First-principles data

We ran DFT (r2SCAN) on a Zn atom (bonded to 4 O; 3.95 Å from the defect) at interstitial H (charge +1; as a hydroxyl; nearest metals Zn at 2.5 Å, Zn at 2.5 Å, Zn at 2.6 Å, Ga at 3.1 Å and In at 3.6 Å) in amorphous indium gallium zinc oxide with an atomic ratio of In:Ga:Zn = 1:3:6 (remark: such values missed their lab check; a learned potential made the glass; includes a lasting rearrangement of the glass) and found that its quadrupole coupling C_Q of ⁶⁷Zn is -11.6 MHz and its field-gradient asymmetry η is 0.84.
We ran hybrid DFT (HSE06) on a nearest-neighbor V_As–Ga_As pair in GaAs (charge 0, spin 1/2, about C1 symmetry, nucleus: Ga with 4 Ga at 2.41 to 2.58 Å, part of the defect and with the most spin) and found that its net spin on the atom (in its Voronoi cell) is 0.237 electrons, its net s spin on the atom (in its PAW sphere) is 0.001 electrons, its net p spin on the atom (in its PAW sphere) is 0.188 electrons and its net d spin on the atom (in its PAW sphere) is 0.016 electrons.
We ran r2SCAN on HSE06 geometries on Mg_Si in beta-SiC (3C polytype, charge -1, spin 1/2, about C3v symmetry, nucleus: C with 3 Si at 1.82 to 1.83 Å and 1 Mg at 2.06 Å, 3.44 Å from the atom with the most spin, mean of 3 alike) and found that its net spin on the atom (in its Voronoi cell) is 0.041 electrons.
When a nearest-neighbor La_Al–Ge_Al pair in sapphire (Al2O3) (charge -1, atom: O with 2 Al at 1.79 to 1.90 Å, 1 La at 2.13 Å and 1 Ge at 2.20 Å, 2.1 Å from the defect) is calculated with DFT (r2SCAN), the Bader charge of O (ground state) is -1.51 e and the change in the Bader charge of O (from the perfect crystal) is 0.17 e.
When a nearest-neighbor P_Te–Cl_Te pair in CdTe (charge 0, Cs symmetry, local vibrational mode: the 3rd highest of 4, mainly a stretch of Cd-P) is calculated with HSE06 at r2SCAN's lattice, the harmonic wavenumber (64-site cell, one k-point) is 286 cm-1.
When an S vacancy with added H near the interface of amorphous HfO2 on monolayer WS2 (1.5 Å into the monolayer WS2 from interface 1) is calculated with HISS (remark: one site in one model; the passivant doesn't stay bonded at the defect; its depth differs with its charge; not checked against measurements), the binding energy (positive if bound) relative to a free H atom (charge 0 before and after) is 3.31 eV, the binding energy (positive if bound) relative to a free H atom (charge -1 before and after) is 2.78 eV, the binding energy (positive if bound) relative to a free H atom (Fermi level at the VBM of monolayer WS2) is 4.62 eV, the binding energy (positive if bound) relative to a free H atom (Fermi level at mid-gap of monolayer WS2) is 3.55 eV and the binding energy (positive if bound) relative to a free H atom (Fermi level at the CBM of monolayer WS2) is 2.78 eV.
We ran hybrid DFT (HSE06) on Os_Ga in GaN (charge 0, spin 1/2, about Cs symmetry, nucleus: Ga with 4 N at 1.93 to 1.95 Å, 3.13 Å from the atom with the most spin, mean of 2 alike) (remark: the isotropic part lacks core polarization) and found that its principal ⁶⁹Ga hyperfine value (smallest in size) is -30.5 MHz, its principal ⁶⁹Ga hyperfine value (middle in size) is -37.9 MHz and its principal ⁶⁹Ga hyperfine value (largest in size) is -41.2 MHz.
When polar Pca2₁ Hf0.5Zr0.5O2 containing Ga on 12.5% of cation sites together with compensating O-site vacancies on 3.12% of O sites ((001) film, equibiaxial strain +2%, one SQS realization, cell contents Hf14Zr14Ga4O62) is calculated with r2SCAN+rVV10 (remark: the polar phase is strongly distorted), the mean Bader charge of Ga is 2.00 e.
We ran hybrid DFT (HSE06) on a nearest-neighbor Sc_Hf–Mg_Hf pair in ferroelectric orthorhombic HfO2 (most stable configuration of each charge state) (remark: the pair may not be bound; not checked against measurements) and found that its change in formation energy at a hydrostatic volume change of -1.5% (charge -3, Fermi level at the valence band top) is 90 meV, its change in formation energy at a hydrostatic volume change of +1.5% (charge -3, Fermi level at the valence band top) is -92 meV, its change in formation energy at -2% biaxial strain in the (001) plane (charge -3, Fermi level at the valence band top) is -20 meV, its change in formation energy at +2% biaxial strain in the (001) plane (charge -3, Fermi level at the valence band top) is -123 meV, its change in formation energy at -1% strain under uniaxial stress along [100] (charge -3, Fermi level at the valence band top) is -46 meV and its change in formation energy at +1% strain under uniaxial stress along [100] (charge -3, Fermi level at the valence band top) is 33 meV.
When the band of the antisymmetric N-C stretch of CH3 bonded to N (3 modes per cell) at the reacting site after the step Mg-O-H* + Hf(NMe2)4 → Mg-O-Hf(NMe2)3* + HNMe2 (earlier: MgCp2 binds at O-H and loses Cp as CpH, then H2O replaces the grafted group's Cp with OH, releasing CpH) on α-cristobalite SiO2(101) with 4.9 single silanols per nm² (1.6 nm² cell) is calculated with DFT (PBEsol) (remark: such values missed their lab check in r2SCAN+rVV10; the product may have lower forms), the harmonic wavenumber (intensity-weighted mean) is 1166 cm-1.
When Si3N4 in P31c (α-Si3N4-type, shear system (0001)[-12-10], remaining stresses relaxed to zero) is calculated with HSE06 on r2SCAN geometries (remark: the indices depend on the axes' setting, which may be turned 180° about c from the usual one; on a coarse k-mesh that may miss the band edges), the band gap (at r2SCAN's highest stress) is 4.31 eV.
When an ordered monolayer of the phosphonic acid C4H11O3P (R-PO(OH)2 → RPO3* + H2, R = butyl) on bare Rh(111) (3.22 molecules per nm², 1 per cell) is calculated with rev-vdW-DF2 (remark: not checked against measurements), the reaction energy per molecule (from the uncoated surface and the gas, negative if favourable) is -1.13 eV, the reaction energy per area (from the uncoated surface and the gas, negative if favourable) is -3.7 eV/nm² and the work function of the uncoated surface is 5.46 eV.
When Tc_Zr in monoclinic ZrO2 (total magnetic moment 2 μB for q = -3 and 1 μB for q = -4, metastable configuration at q = -3) is calculated with DFT (r2SCAN) (remark: one charge is never the lowest (negative U); the carrier changes its orbital on the way; one vibration describes it poorly; from an extrapolated curve; such barriers missed their lab check, and real ones can be far lower), the classical capture barrier from the configuration-coordinate curves (electron capture at charge -3) is 0.55 eV and the Marcus capture barrier (electron capture at charge -3) is 0.27 eV.
We ran HSE06-D3//r2SCAN+rVV10 on InMe3 adsorbed on Ge(110), with one H on each top Ge atom (molecular adsorption, coverage 0.74 nm⁻²) (remark: not checked against measurements) and found that its adsorption energy (negative if bound) is -0.60 eV.
When a nearest-neighbor Li_i–Li_Ga pair in β-Ga2O3 (charge 0, spin 1/2, on the Ga site with 4 O at a mean 1.84 Å, about C1 symmetry, nucleus: Ga with 4 O at 1.82 to 1.86 Å, 3.31 Å from the atom with the most spin) is calculated with hybrid DFT (HSE06) (remark: a lower, rearranged state exists; the isotropic part lacks core polarization), the principal ⁶⁹Ga hyperfine value (smallest in size) is -15.6 MHz, the principal ⁶⁹Ga hyperfine value (middle in size) is -16.9 MHz and the principal ⁶⁹Ga hyperfine value (largest in size) is -17.2 MHz.
We ran ωB97M-V//r2SCAN+rVV10 on the reaction YBr2* + F* + HBr(g) → YBr3* + HF(g) at a top Y atom (originally bonded to 8 F) on YF3(010) facet (lateral cell area of 1.66 nm²) (remark: not checked against measurements) and found that its reaction energy of the ligand's uptake is 0.06 eV.
When GaAs (F-43m) with a substitutional thallium concentration of 1.4×10²¹ cm⁻³ (6.25% of the gallium sublattice) (periodic dopants in charge state q = 0, undoped lattice parameters from r2SCAN, w/o SOC) is calculated with LAK on r2SCAN geometries (remark: not checked against measurements), the number of free carriers per dopant in the host's bands is 0.00.
We ran PBEsol ΔSCF on r2SCAN+rVV10 geometries on a surface Ni atom (bonded to 9 Ni, and to C of the adsorbate; 0.1 Å above the adsorbate-free surface's top heavy atom) beside the adsorbed product of the step ZnEt2 → ZnEt* + Et* on adsorbate-free Ni(111) (adsorbed at an areal density of 1.20/nm²) (remark: its lab check passed, but had no case like this; the product may have lower forms; about the mean of a spin-split line) and found that its core-level Ni 2p3/2 binding-energy shift (relative to the substrate's own line) is -0.07 eV.
We ran PBE0-D3(BJ)/SMD//B3LYP-D4 with no outer waters on the aqueous half-reaction [TiO2Cl(OH)]²⁻ + H2O + H⁺ + e⁻ ⇌ [TiCl(OH)4]²⁻ (remark: the same calculation in ωB97M-V/SMD missed its lab check; the method's mean absolute error on like measurements is 0.38 V) and found that its standard reduction potential vs SHE is -0.26 V.
When the gas-phase oxidative addition Ir(EtCp) + HBr → IrH(EtCp)Br is calculated with PW6B95-D3(BJ)//ωB97X-D3(BJ) (remark: the same calculation in ωB97M-V missed its lab check on transition metals' reaction enthalpies; strong spin-orbit coupling is left out), the reaction enthalpy at 298 K is -368.0 kJ/mol.
We ran DFT (PBEsol) on H at the Σ3 (111)[1-10] symmetric tilt grain boundary (coherent twin) in fcc Ir (1.3 solute atoms per nm²) (remark: the same calculation in r2SCAN missed its lab check; the solute's site lies off the boundary plane) and found that its segregation energy from its most stable site in bulk Ir (negative if bound) (most stable site) is 0.00 eV.
When CH3CH2I* → CH2CH2I* + H* on Mo(110) already carrying 3.6 × 10¹⁴ PF3/cm² (simulation cell of 1.12 nm² in the surface plane) is calculated with RPBE//rev-vdW-DF2 (remark: any barrier to entering the layer is left out; the saddle is mainly another motion than the bond's breaking; further bonds break past the saddle), the energy of the transition state relative to the gas-phase reactant is -0.12 eV.
We ran ωB97M-V/SMD//B3LYP-D4 with 12 explicit outer waters on aqueous [Pt(C2H3N3)(OH)4(H2O)] (octahedral, singlet, ligand bound by 1 ring N, protonated at ring N; ligand, in any protonation state: 1,2,4-triazole) and found that its total intrinsic atomic orbital charge on the outer waters is -0.27 e.
We ran DFT (r2SCAN) on an O atom (bonded to 4 Zn; 2.78 Å from the defect) at interstitial H (charge +1; as a hydroxyl; nearest metals Zn at 2.3 Å, Zn at 2.5 Å, Zn at 2.5 Å, Zn at 2.6 Å and Zn at 2.7 Å) in a-Ga-Zn-O (cation ratio Ga:Zn = 1:5) (remark: not checked against measurements; a learned potential made the glass; without the cell's charged background, about 0.2 eV higher per unit of positive charge; with the core hole its sign may differ) and found that its initial-state O 1s binding-energy shift (relative to its element's mean in the defect-free film) is -0.26 eV and its initial-state O 1s binding-energy shift (relative to the same atom without the defect) is 0.17 eV.